Simulation summary

Q: What does DFT (r2SCAN) give for monoclinic Ta4W2Ga3C3 in C2/c?
A: The mean Bader charge (Ta) is 1.40 e, the mean Bader charge (W) is 0.80 e, the mean Bader charge (Ga) is -0.53 e and the mean Bader charge (C) is -1.88 e.

Task: estimate the DFT (r2SCAN) result for rhombohedral Mg3Cu8In in R3m.
Answer: mean Bader charge (Mg) 1.57 e, mean Bader charge (Cu) -0.60 e and mean Bader charge (In) 0.05 e

Q: What does r2SCAN+rVV10 give for BaAgScTe3 in Cmcm?
A: The mean Bader charge (Ag) is 0.00 e, the mean Bader charge (Ba) is 1.40 e, the mean Bader charge (Sc) is 1.72 e and the mean Bader charge (Te) is -1.04 e.

Task: estimate the DFT (r2SCAN) result for hexagonal Zr6BP2 in P-62m.
Answer: mean Bader charge (Zr) 0.99 e, mean Bader charge (B) -1.97 e and mean Bader charge (P) -1.97 e

Q: What does r2SCAN+rVV10 give for In2SnSe in I-42d?
A: The mean Bader charge (In) is 0.56 e, the mean Bader charge (Sn) is -0.25 e and the mean Bader charge (Se) is -0.87 e.

Task: estimate the DFT (r2SCAN) result for orthorhombic Ag2AuBi in Cmcm.
Answer: mean Bader charge (Ag) 0.07 e, mean Bader charge (Au) -0.45 e and mean Bader charge (Bi) 0.30 e

Q: What does DFT (r2SCAN) give for tetragonal SrMg4Rh2 in P42/mnm?
A: The mean Bader charge (Sr) is 1.33 e, the mean Bader charge (Mg) is 1.35 e and the mean Bader charge (Rh) is -3.36 e.

Q: What does r2SCAN+rVV10 give for monoclinic TlCaHgBr5 in C2/c?
A: The mean Bader charge (Tl) is 0.73 e, the mean Bader charge (Ca) is 1.56 e, the mean Bader charge (Hg) is 0.72 e and the mean Bader charge (Br) is -0.60 e.

Task: estimate the r2SCAN+rVV10 result for orthorhombic La2GaBi in Cmcm.
Answer: mean Bader charge (La) 1.44 e, mean Bader charge (Ga) -1.29 e and mean Bader charge (Bi) -1.59 e

Q: What does DFT (r2SCAN) give for tetragonal Zr8Al in I4/mmm?
A: The mean Bader charge (Zr) is 0.16 e and the mean Bader charge (Al) is -1.27 e.

Task: estimate the r2SCAN+U result for monoclinic Sr2NbVO6 in C2/m.
Answer: mean Bader charge (Sr) 1.63 e, mean Bader charge (Nb) 2.80 e, mean Bader charge (V) 1.99 e and mean Bader charge (O) -1.34 e

Q: What does DFT (r2SCAN) give for orthorhombic CaAu4Sn5 in Immm?
A: The mean Bader charge (Ca) is 1.48 e, the mean Bader charge (Au) is -1.07 e and the mean Bader charge (Sn) is 0.56 e.

Q: What does r2SCAN+rVV10 give for CsKLi4Sb2 in Pmm2?
A: The mean Bader charge (Cs) is 0.65 e, the mean Bader charge (K) is 0.77 e, the mean Bader charge (Li) is 0.85 e and the mean Bader charge (Sb) is -2.42 e.

Q: What does DFT (r2SCAN) give for tetragonal Y2TiPd3Ga4 in P-4m2?
A: The mean Bader charge (Y) is 1.75 e, the mean Bader charge (Ti) is 1.23 e, the mean Bader charge (Pd) is -1.24 e and the mean Bader charge (Ga) is -0.25 e.

Task: estimate the DFT (r2SCAN) result for orthorhombic Sc6AgZn5 in Cmmm.
Answer: mean Bader charge (Sc) 1.47 e, mean Bader charge (Ag) -1.67 e and mean Bader charge (Zn) -1.43 e

Task: estimate the r2SCAN+U result for tetragonal SrFeF4 in I4/mcm.
Answer: mean Bader charge (Sr) 1.73 e, mean Bader charge (Fe) 1.57 e and mean Bader charge (F) -0.83 e